DFT results

1. interstitial Au in amorphous Zr61Ni39, relaxation started from the biggest holes in the network, averaged over sites: RPBE on r2SCAN geometries (remark: the same calculation in r2SCAN missed its lab check; a learned potential made the glass; single hops understate the barrier to diffusion) lowest single-hop migration barrier 0.86 eV